- Hg2 S1 Se1 [P3m1]: SevenNet-l3i5 (machine-learned potential) elastic constant C44 10.90 GPa, Poisson's ratio (Hill average) 0.375, longitudinal speed of sound in a polycrystal 2.895 km/s, transverse speed of sound in a polycrystal 1.294 km/s, elastic Debye temperature 141.5 K
- Ti2NbCN2 [P3m1], neutral Ti vacancy (next to 6 N), 24-atom cell, from the pure elements: PET-OMat-S (machine-learned potential) defect formation energy 3.46 eV
- Mo2 Si8 Ta1 W1 [Pmmm], neutral vacant Si site (next to 4 Mo, 5 Si and 1 Ta), 24-atom supercell: AM05 density of states within about 0.4 eV of the Fermi level 0.349 states/eV per atom
- Mo1 O6 Ta1 V2 [R3]: r2SCAN+rVV10 largest spin moment on one atom 2.079 μB
- S1 Se3 W2 [P6̄m2], I replacing Se (site 3 of 3), site fraction 1/18: r2SCAN+D3(BJ) substitution energy 2.02 eV
- Li2 Nb1 O6 Ta1 [R3̄], (112̄0)-oriented surface, 5.2 Å thick: AM05 electron affinity 3.47 eV
- AgCl, (110) film, about 10 Å thick, with Au for the outermost Ag: vdW-DF-cx electron affinity 5.57 eV
- Li1 Pd2 Sn1 [Fm3̄m], Au replacing Li, site fraction 1/8: DFT (r2SCAN) substitution energy 1.06 eV
- P2 Ta1 [C2/m], (100)-oriented surface, 7.7 Å thick: DFT (PBE) (remark: doubtful: it includes the strain energy of another functional's geometry) surface energy 2.36 J/m2
- La1 O8 P2 Y1 [I4̄m2], neutral vacant P site (site 2 of 2), 36-atom supercell, referenced to the pure elements: DFT (PBEsol) defect formation energy 16.40 eV
- Co1 Ge1 Ir1 Si1 [P2₁]: PET-MAD-S 1.6 (machine-learned potential) volume 12.9 Å³/atom
- O8 Ti3 Zr1 [Immm]: DFT (r2SCAN) (remark: doubtful) lattice constant c 6.636 Å
- Td-WTe₂: DFT (PBEsol) (remark: doubtful: it includes the strain energy of another functional's geometry) energy of formation -0.02 eV/atom; vs expt.: formation enthalpy -38 kJ/mol (single crystal, 298.15 K, fluorine combustion calorimetry)
- Ba1 Bi1 Cl1 O2 [Cmcm], (100)-oriented surface, 5.8 Å thick: DFT (PBE) (remark: doubtful: it includes the strain energy of another functional's geometry) surface energy 0.64 J/m2
- In1 N1, Pb replacing In, x_Pb = 12.5%: DFT (r2SCAN) calculated gap between filled and empty levels 0.000 eV
- Mo1 S2 Se2 W1 [Cm], 2D sheet, 1L: DFT (LDA) (remark: doubtful) hole mass (harmonic mean over directions) 0.523 m_e
- Li2 Nb1 S6 Ta1 [R3]: DFT (PBEsol) energy of formation -0.96 eV/atom
- Ni1 Sb2 Sn1 [R3m]: SevenNet-0 (machine-learned potential) lowest optical phonon at the zone centre (negative if imaginary) 34.18 cm⁻¹
- Al2 Ga1 In1 N4 [Cm], (010)-oriented surface, 8.1 Å thick: HSE06@PBE ionization energy 6.32 eV
- W3MoSe4Te4 [P3m1]: hybrid DFT (HSE06) calculated widest gap near the Fermi level 0.648 eV, calculated gap between filled and empty levels 0.648 eV
- LiPbOI [C2/m], (010) surface, 10.1 Å film: DFT (PBEsol) electron affinity 3.17 eV
- Al1 Cd1 In1 O4 [R3m]: DFT (PBE) elastic constant C33 267.2 GPa, elastic constant C44 28.41 GPa, Poisson's ratio (Hill average) 0.374, longitudinal speed of sound in a polycrystal 5.817 km/s, transverse speed of sound in a polycrystal 2.611 km/s, elastic Debye temperature 375.7 K
- Co3 Li1 Na2 O6 [C2/m], (100)-oriented surface, 18.9 Å thick: LDA+U ionization energy 4.16 eV
- FeTeSe [Pmn21]: DFT (r2SCAN) mean electron mass 1.42 m_e